First-principles data

| formula | space group | case | method | result |
|---|---|---|---|---|
| TaN | P-62m | +2% uniaxial strain along [1-100] | GGA-PBEsol | strain-induced change in total energy 6.021 meV/atom; uniaxial tensile stress (negative in compression) 8.651 GPa |
| MnNi5Fe2 | I4/mmm | -2% biaxial strain in the (001) plane | MACE-MPA-0 (machine-learned potential) | strain-induced change in total energy 8.273 meV/atom; mean biaxial stress (tension positive) -6.016 GPa |